{"formula": "Mg₂NiAl₃", "sg": "P6₃/mmc", "xc": "EAM (force field)", "isotropic shear modulus μ (Hill approximation) [GPa]": 26.28, "isotropic Young's modulus in the Voigt–Reuss–Hill (VRH) scheme [GPa]": 71.38, "elastic stiffness c11 [GPa]": 116.7, "elastic stiffness c12 [GPa]": 63.66, "elastic stiffness c13 [GPa]": 67.97, "elastic stiffness c33 [GPa]": 120.6}